Computed values

cubic Na₄Cl₃F [Pm3̄m, No. 221]
functional: WC
remark: doubtful: it includes the strain energy of another functional's geometry
energy of mixing from NaCl and NaF in the Fm-3m structure: 78.98 meV/atom